With r2SCAN ΔSCF, we obtain for an O atom (of a hydroxyl; neighbours Zn at 1.93 Å (which has 4 O), Ga at 1.96 Å (6 O); H at 0.992 Å; 0.99 Å from the defect) at interstitial H (charge -1; as a hydroxyl; nearest metals Zn at 2.2 Å, Ga at 2.2 Å, Ga at 2.6 Å, Zn at 2.8 Å and In at 3.1 Å) in InGaZnO4 with an amorphous structure (remark: a learned potential made the glass; metals trap two of the electrons, and in HSE06 such forms are almost never as stable as charge +1; includes a lasting rearrangement of the glass; without the cell's charged background, about 0.2 eV higher per unit of positive charge) an O 1s chemical shift in binding energy, referenced to the average of all O sites in the defect-free film of 0.59 eV. Calculations on polar orthorhombic (Pca21) ZrO2 with Ce on 12.5% of the cation sites, with the dopants filling adjacent cation planes in turn, normal to the polar phase's c axis (stress-free, Zr28Ce4O64 cell, uniform polarization reversal with the polar and spacer layers swapping roles) with PBEsol (remark: the same calculation in r2SCAN+rVV10 missed its lab check; real films switch at far lower fields) yield a homogeneous-switching coercive field from the path's steepest slope, forward of 4.8 MV/cm and a backward-switching intrinsic Ec, from the steepest gradient of the energy–polarization path of 4.7 MV/cm. With rev-vdW-DF2, we obtain for 4L WS2 (AbA/BcB/CbC/AcA) (registry given bottom first, anions in caps) (remark: not checked against measurements) a ΔV (electrostatic potential averaged over atomic sites, layer 2 − layer 1, counted from the bottom) of -52.3 mV, a ΔV (electrostatic potential averaged over atomic sites, layer 3 − layer 2, counted from the bottom) of 0.0 mV and a ΔV (electrostatic potential averaged over atomic sites, layer 4 − layer 3, counted from the bottom) of 52.3 mV. With r2SCAN+rVV10, we obtain for the reaction O-H* + InMe3 → O-InMe2* + CH4 (InMe3 = trimethylindium) on amorphous HfO2 film surface with an areal OH density of 6.7/nm² (1.19 nm² surface unit cell) (remark: this method missed its lab check on barriers; one patch of a glass that a learned potential made) an activation energy Ea referenced to the adsorbed state of 0.43 eV and a transition-state energy relative to the separated reactants of -0.82 eV. Calculations on the reaction C6H6* → cyclo[CCHCHCHCHCH]* + H* on Si-terminated hexagonal MoSi2(10-11) with harmonic transition-state theory on RPBE//rev-vdW-DF2 yield a log10(k_rev/s⁻¹) at 300 °C, per site at unit coverages of 2.8 and a log10 γ at 300 °C, γ = reaction probability per gas-surface collision of -13.1. Calculations on the fourth transition state in the aqueous cleavage of the Si-O bond of Si(NHSiH3)(OSiH3)(OH)-OSiH3 (a cluster model of silicon oxynitride) by water (helped by H3PO4) (3 further explicit waters, etchant at 1 mol/L, associative path; at this point: Si-O breaks) with B3LYP-D4/C-PCM yield a d(Si–O) for the bond to the leaving group of 2.300 Å and a magnitude of the imaginary wavenumber of 102 cm^-1. With PBEsol + Boltzmann transport, we obtain for Al/Mo-terminated A15 Mo3Al(100) with a flat, clean surface (1×1 surface unit cell) (remark: the same calculation in r2SCAN missed its lab check on pure metals) a surface diffuseness 1 − p (0 = fully specular) of 0.061, a one surface's contribution to (ρ − ρ0)d in a thick film, averaged over all current directions of 2.13 μΩ cm nm, a single-surface contribution to Δρ·d in a thick film with current along the better-conducting of two orthogonal in-plane axes of 1.72 μΩ cm nm, a product of film thickness and surface-induced resistivity increase per surface (thick film, current along the more resistive of two orthogonal in-plane directions) of 2.54 μΩ cm nm, a non-specularity 1 − p of electron scattering, unrelaxed geometry (0 if specular) of 0.063 and a resistivity increase due to surface scattering times film thickness, per surface, for thick films with specularity set to zero of 35.11 μΩ cm nm. With rev-vdW-DF2, we obtain for the dissociation of adsorbed CH3C(CH)NCCHN into adsorbed CH3C(C)NCCHN and H on the Al/Co-terminated CoAl(110) surface a d(C–H) at the transition state for the bond being cleaved of 1.57 Å, an imaginary frequency of the transition state (magnitude, rigid slab) of 637 cm^-1, a q_ads(TS), net Bader charge of -2.47 e and a ZPVE correction to the forward barrier height of -0.15 eV. Calculations on H_i point defect near the interface of a-Al2O3 on a-InGa3Zn2O8 (within amorphous InGa3Zn2O8, 0.6 Å off interface 1, attached to 1 O in charge state q = +1, to 1 Zn in charge state q = -1, electron chemical potential at the VBM of a-InGa3Zn2O8, H2 molecules as reference) with HSE06 (remark: one site in one model; not checked against measurements) yield an E^f (q = +1) of -3.14 eV, an E^f (q = 0) of 2.32 eV and an E^f (q = -1) of 3.94 eV. Calculations on the model's 4 N atoms bonded to five Ti and one Al in the electrode in a stack of amorphous Al2O3 between TiN(001) electrodes with 5.2 more O per nm² with PBEsol on r2SCAN geometries (remark: atoms' shifts narrowly missed their lab check; one small model of the interface; the stack has a lower, rebuilt form) yield a mean N 1s binding energy minus its electrode-interior mean in the initial-state picture of -0.69 eV, a lowest nitrogen 1s core-level binding-energy shift (initial state) from the average over the interior of the electrode of -0.74 eV and a maximum initial-state N 1s core-level shift relative to the mean line inside the electrode of -0.64 eV. With harmonic transition-state theory on rev-vdW-DF2, we obtain for the reaction CH2CHCHCH2O* → CH2CHCHCH2* + O* on Ru(10-15) (remark: this method missed its lab check on barriers) a log10 kf(200 °C) in s⁻¹ of 5.1, a log10 kf(300 °C) in s⁻¹ of 6.6, a log10 kf(400 °C) in s⁻¹ of 7.7 and a log10(k_rev/s⁻¹) at 300 °C, per site at unit coverages of -4.8. Calculations on the reaction (Cp)* → cyclo[CCHCHCHCH]* + H* on Rh(111) precovered with 9.9 O per nm² (1.01 nm² cell) with optB88-vdW//rev-vdW-DF2 (remark: the same calculation in rev-vdW-DF2 missed its lab check on clean surfaces' barriers; the layer rearranges into a higher form than its reference, and a lower one may exist; the search may have missed a lower arrangement of the layer) yield a forward activation barrier from the adsorbed reactant of 1.58 eV, an ETS − E(separately adsorbed products) of 0.32 eV and a coverage-induced shift of the transition-state energy from its clean-surface value, both relative to the gas phase of 1.70 eV.